Computed values

1. In9Ga3Se6TeS5 (#157), -3% biaxial strain in the (0001) plane: PBE+D3(BJ) direction-averaged hole mass m_h (harmonic mean) 0.309 m0, energy relative to the unstrained structure 14.72 meV per atom, mean in-plane stress σ_∥ (positive = tensile) -2.921 GPa
2. Hf2NbO6 (#164): MACE-MPA-0 (machine-learned potential) E_form -3.27 eV/atom
3. L21 CrCo2Al, +2.4% biaxial strain in the (001) plane, other dimensions held: GGA-PBEsol net magnetization 0.75 μB/atom [experimental value: unstrained CrCo2Al (L2_1, Fm-3m): saturation moment per atom 0.375 μB (polycrystal, annealed 1200 K, 24 h)]
4. GaAl2PAs2 (Cm): GGA-PBE average volume per atom 22.6 A^3/atom